DFT results

r²SCAN gives Ca5MgIn4 (P4/mmm) a permittivity at 633 nm (ε1) of -6.7 and a permittivity at 633 nm (ε2) of 12.
r²SCAN gives Ca2LaY (P4mm) a permittivity at 633 nm (ε1) of -7.7 and a permittivity at 633 nm (ε2) of 14.
r²SCAN predicts that Ta2V3Si (R-3m) has a permittivity at 633 nm (ε1) of 6.1 and a permittivity at 633 nm (ε2) of 28.
r²SCAN predicts that ordered Ba0.5Sr0.5In (P4/mmm) has a permittivity at 633 nm (ε1) of -4.6 and a permittivity at 633 nm (ε2) of 14.
r²SCAN gives Pd2AgAu (R3m) a permittivity at 633 nm (ε1) of -12 and a permittivity at 633 nm (ε2) of 16.
r²SCAN gives TaNiPtCu (I-4m2) a permittivity at 633 nm (ε1) of 17 and a permittivity at 633 nm (ε2) of 25.
r²SCAN predicts that Nb3Fe2 (P4/mmm) has a permittivity at 633 nm (ε1) of -1.7 and a permittivity at 633 nm (ε2) of 23.
r²SCAN gives Nb12Bi3Sb (Pmmm) a permittivity at 633 nm (ε1) of 6.8 and a permittivity at 633 nm (ε2) of 29.
r²SCAN predicts that Pd5SiSb (P4/mmm) has a permittivity at 633 nm (ε1) of -5.9 and a permittivity at 633 nm (ε2) of 18.
r²SCAN predicts that LaNiAl6 (P4/mmm) has a permittivity at 633 nm (ε1) of 2.3 and a permittivity at 633 nm (ε2) of 24.
r²SCAN gives TiRhGe (P-62m) a permittivity at 633 nm (ε1) of 4.6 and a permittivity at 633 nm (ε2) of 23.
r²SCAN predicts that Sc3Pt4Sn4 (Immm) has a permittivity at 633 nm (ε1) of 5.6 and a permittivity at 633 nm (ε2) of 20.